DFT results

optB88-vdW predicts that the Fe₂PtTa(100) surface (space group I4̄m2) (7.4 Å slab) has a net magnetic moment μ of 0.97 Bohr magnetons per atom.
HSE06 predicts that the NiO₄Ta(100) surface (space group I4₁md) (9.8 Å slab) (remark: doubtful: two programs disagree under PBEsol) has a net magnetic moment μ of 0.17 Bohr magnetons per atom.
HSE06 predicts that a (112̄0) surface slab of Co₃PtRh (thickness ~8 Å, Ni replacing the outermost Rh atoms) has a net magnetic moment μ of 1.52 Bohr magnetons per atom.
HSE06 gives CoFe₆Ni (space group P4/mmm) a net magnetic moment μ of 2.43 Bohr magnetons per atom.
PBEsol gives the F₅Rb₂Ti(100) surface (space group Immm) (10.0 Å slab) a net magnetic moment μ of 0.12 Bohr magnetons per atom.
HSE06 predicts that CoPt5Ni4 (space group P4/mmm) has a net magnetic moment μ of 0.84 Bohr magnetons per atom.
HSE06 gives the MgN₂V(101̄0) surface (space group R3̄m) (5.8 Å slab) a net magnetic moment μ of 0.25 Bohr magnetons per atom.
HSE06 gives a (100) surface slab of Ge₃O₈Zn₂ (approximately 10 Å thick, indexed in the ordered unit cell, with Cu on the outermost Zn sites) a net magnetic moment μ of 0.08 Bohr magnetons per atom.
optB88-vdW predicts that the Hf₂NbO₈Ti(010) surface (space group Cmmm) (10.2 Å slab) has a net magnetic moment μ of 0.02 Bohr magnetons per atom.
LDA gives HfS₆VZr (space group P312) a net magnetic moment μ of 0.11 Bohr magnetons per atom.
r²SCAN gives the (100) surface of TiNbO4 (space group Pmma) (3.9 Å film) a net magnetic moment μ of 0.17 Bohr magnetons per atom.
PBEsol gives the F₆NaRe(001) surface (space group Fm3̄m) (8.4 Å slab) a net magnetic moment μ of 0.25 Bohr magnetons per atom.
vdW-DF2 gives CoSb₂Sm (space group P4/nmm) a net magnetic moment μ of 1.58 Bohr magnetons per atom.
HISS gives AlCo₃ (space group Fm3̄m) (remark: doubtful: the cells may be in different spin or electronic states, so their differences needn't come from the stated change) a net magnetic moment μ of 1.24 Bohr magnetons per atom.
PBEsol predicts that the BaMnO₆W(112̄0) surface (space group P312) (7.6 Å slab) has a net magnetic moment μ of 0.33 Bohr magnetons per atom.
v2-sregTM gives the CoCuPt₂(100) surface (space group I4/mmm) (7.6 Å slab) a net magnetic moment μ of 0.63 Bohr magnetons per atom.
PBEsol predicts that the FeGa₃Sc₄(110) surface (space group P4/mmm) (6.8 Å slab) has a net magnetic moment μ of 0.07 Bohr magnetons per atom.
r²SCAN gives Ag₂Co₂Cu₃ (space group C2/m) a net magnetic moment μ of 0.53 Bohr magnetons per atom.
HISS predicts that BaTe₄U (space group C2/m) (remark: doubtful: the k-mesh, or the interpolation on it, may be too coarse) has a net magnetic moment μ of 0.39 Bohr magnetons per atom.
PBEsol predicts that the (10-10) surface of K2MnGeF6 (space group R-3) (5.2 Å film) has a net magnetic moment μ of 0.50 Bohr magnetons per atom.
HSE06 gives the (100) surface of Cs2RbMnO4 (space group Imm2) (12.5 Å film) a net magnetic moment μ of 0.25 Bohr magnetons per atom.
PBEsol predicts that the (100) surface of MnAg3S4 (space group I-42m) (14.0 Å film) has a net magnetic moment μ of 0.25 Bohr magnetons per atom.
TM predicts that a two-dimensional structure of NpO₅Se (space group P2₁/m) (layer number N = 1) has a net magnetic moment μ of 0.14 Bohr magnetons per atom.
N12 gives the F₅K₂Ti(100) surface (space group Immm) (9.9 Å slab) a net magnetic moment μ of 0.12 Bohr magnetons per atom.
N12 gives FeKO₄RbTl (space group I4̄) (remark: not the ground state) a net magnetic moment μ of 0.62 Bohr magnetons per atom.
HSE06 predicts that the CoPd₅(100) surface (space group Cmmm) (3.8 Å slab) has a net magnetic moment μ of 0.59 Bohr magnetons per atom.
r²SCAN gives O₄TiV (space group P2₁/m) a net magnetic moment μ of 0.17 Bohr magnetons per atom.
LDA gives CoFe₂Ni (space group R3m) a net magnetic moment μ of 1.82 Bohr magnetons per atom.
LDA gives AuCuNi₈ (space group C2/m) a net magnetic moment μ of 0.43 Bohr magnetons per atom.
HSE06 predicts that the (110) surface of CoNi2B (space group Cmcm) (12.9 Å film) has a net magnetic moment μ of 0.60 Bohr magnetons per atom.
r²SCAN predicts that the (010) surface of MnFeGe (space group Pmmn) (5.7 Å film) has a net magnetic moment μ of 2.14 Bohr magnetons per atom.
HSE06 predicts that the (100) surface of CoPt8 (space group I4/mmm) (4.1 Å film) has a net magnetic moment μ of 0.81 Bohr magnetons per atom.